First-principles data

Within DFT (r2SCAN), (101) twin-boundary diffusion of interstitial H in C54 TiSi2 (taking a as the shortest and c as the longest cell axis) (remark: not checked against measurements) is found to have a migration barrier (along [010]) of 0.45 eV, a migration barrier (along [-101]) of 0.44 eV, a migration barrier in the easiest direction minus the bulk's of 0.05 eV and a migration barrier in the easiest direction minus the bulk's, plus the segregation energy of 0.12 eV.